DFT results

L12 PtCo3 by DFT (r2SCAN) (remark: without LO-TO splitting) => highest-frequency Γ mode without LO–TO splitting 224 cm⁻¹